First-principles data

Compound & Case & Functional & Remark & Energy of adsorption, negative when adsorption is favorable [eV] \\
\hline
Al(OMe)3 adsorbed on α-cristobalite SiO2(101) with 4.9 single silanols per nm² & undissociated, 0.61 molecules/nm² & HSE06-D3//r2SCAN+rVV10 & the same calculation in r2SCAN+rVV10 missed its lab check; counts from the monomer, though the vapour can be largely dimers & -1.94 \\